{"compound": "PuLaBr6", "space_group": "P-3, #147", "method": "DFT (PBEsol)", "largest spin moment on one atom [μB]": 5.026, "energy of mixing from PuBr3 and LaBr3 in the P63/m structure [meV/atom]": 10.68}
{"compound": "copper(II) tantalate (CuTa2O6)", "space_group": "Imm2, #44", "system": "(100)-oriented surface, 8.5 Å thick film", "method": "HSEsol", "largest spin moment on one atom [μB]": 0.721}
{"compound": "Cs2RuF2I3Br", "space_group": "Fmm2", "method": "optB88-vdW", "largest spin moment on one atom [μB]": 1.486}
{"compound": "rubidium manganese trichloride (RbMnCl3)", "space_group": "Pm-3m, #221", "method": "DFT (PBEsol)", "largest spin moment on one atom [μB]": 4.298, "measured": "RbMnCl3 (phase not stated): ordered moment = 3.9 μB (for Mn, 4.2 K, from (100)+(003)+(101) magnetic lines, neutron diffraction)"}
{"compound": "Ru2NaKO6", "space_group": "C2/c, #15", "system": "Ba incorporated on the K sublattice, 1-in-4 replacement", "method": "DFT (PBEsol)", "remark": "not the ground state", "largest spin moment on one atom [μB]": 0.422}
{"compound": "double perovskite barium holmium niobate", "method": "HISS", "largest spin moment on one atom [μB]": 3.934}
{"compound": "EuPt2Si2", "space_group": "Fmmm", "method": "DFT (PBEsol)", "largest spin moment on one atom [μB]": 6.647}
{"compound": "beta-silicon nitride", "system": "Nb incorporated on the Si sublattice, with 16.7% niobium", "method": "r2SCAN-L", "remark": "doubtful: differences from other cells or methods may come from unequal k-meshes, smearings or other settings", "largest spin moment on one atom [μB]": 0.154}
{"compound": "(100)-oriented melilite-type CuBa2Ge2O7 surface", "system": "4.2 Å thick film", "method": "DFT (PBEsol)", "largest spin moment on one atom [μB]": 0.521}
{"compound": "Ca2CuF8", "space_group": "C2/m", "system": "(100) surface, 4.4 Å film", "method": "PBEsol+D3(BJ)", "largest spin moment on one atom [μB]": 0.481}
{"compound": "CrCaF6", "space_group": "R-3, #148", "method": "r2SCAN meta-GGA", "largest spin moment on one atom [μB]": 1.724}
{"compound": "Mo3TiC2N2", "space_group": "P3m1, #156", "method": "HSEsol", "largest spin moment on one atom [μB]": 0.496}
{"compound": "(11-20)-oriented RhBaTeO6 surface", "space_group": "P312, #149", "system": "5.2 Å thick film", "method": "DFT (PBEsol)", "largest spin moment on one atom [μB]": 0.434}
{"compound": "(100)-oriented CoBaTe2O8 surface", "space_group": "C2/m, #12", "system": "12.7 Å thick film", "method": "r2SCAN+rVV10", "largest spin moment on one atom [μB]": 2.598}
{"compound": "potassium perruthenate (KRuO4)", "space_group": "I41/a, #88", "system": "(001)-oriented surface, 12.6 Å thick film", "method": "HSE06 hybrid DFT", "largest spin moment on one atom [μB]": 0.446}
{"compound": "NiS6F2", "space_group": "C2/m, #12", "system": "2D form, 1L", "method": "HSE06 hybrid DFT", "remark": "not the ground state", "largest spin moment on one atom [μB]": 1.711}
{"compound": "Sr2La2CoTe2O12", "space_group": "R-3", "method": "r2SCAN meta-GGA", "remark": "doubtful: two programs disagree under PBEsol", "largest spin moment on one atom [μB]": 2.632}
{"compound": "TiCoPtGa", "space_group": "R3m", "method": "DFT (PBEsol)", "largest spin moment on one atom [μB]": 1.263}
{"compound": "TaCo2Ga", "space_group": "Fm-3m", "system": "(110) surface, 6.2 Å film", "method": "HSE06 hybrid DFT", "remark": "doubtful", "largest spin moment on one atom [μB]": 1.594}
{"compound": "GdNbO4", "space_group": "C2/c", "system": "Ru substituting for Nb, 1 in 4", "method": "LDA+U", "largest spin moment on one atom [μB]": 6.862}
{"compound": "ReK3C4N4O2", "space_group": "P-1, #2", "system": "neutral antisite N on the C sublattice (site 1 of 2), periodic cell with 28 atoms", "method": "DD-r2SCANH", "remark": "doubtful: the result may have an error that comes from the set-up or the analysis", "largest spin moment on one atom [μB]": 0.166}
{"compound": "LiOsF6", "space_group": "R-3", "method": "DFT-LDA", "largest spin moment on one atom [μB]": 2.030}
{"compound": "CoUBa2O6", "space_group": "Fm-3m, #225", "method": "DFT (PBEsol)", "largest spin moment on one atom [μB]": 2.406}
{"compound": "Al2CuCo3", "space_group": "P4mm, #99", "method": "HSE06 hybrid DFT", "largest spin moment on one atom [μB]": 1.963}